DFT results

Sn2Pt3S3Se7 (P3m1), neutral platinum interstitial (Pt_i), supercell size: 45 atoms by r2SCAN+rVV10 (remark: doubtful: the cells may differ in a second way, such as a distortion that only some of them made, so their differences needn't come from the stated change) -> maximum host-atom displacement 1.932 Å
BaSrAl4O8 (P-31m), neutral strontium interstitial (Sr_i), supercell size: 42 atoms by DFT-HSE06 -> maximum host-atom displacement 0.438 Å
Mg14NbCu (P-6m2), neutral interstitial hydrogen atom (H_i), supercell size: 48 atoms by DFT-r2SCAN -> maximum host-atom displacement 0.131 Å
MgZr2Ti (P4/mmm), neutral titanium interstitial (Ti_i), supercell size: 36 atoms by DFT-r2SCAN -> maximum host-atom displacement 0.528 Å
Au5Ag (P4/mmm), neutral N interstitial, 24-atom cell by DFT-r2SCAN -> maximum host-atom displacement 0.167 Å
GaGe2Sb (I-42d), neutral interstitial lithium atom (Li_i), supercell size: 32 atoms by DFT-r2SCAN -> maximum host-atom displacement 0.089 Å
Bi3TaO7 (C2221), neutral O interstitial, 44-atom cell by DFT-r2SCAN -> maximum host-atom displacement 0.956 Å
MgPt2Ga (P63/mmc), neutral Pt interstitial, 32-atom cell by DFT-r2SCAN -> maximum host-atom displacement 0.410 Å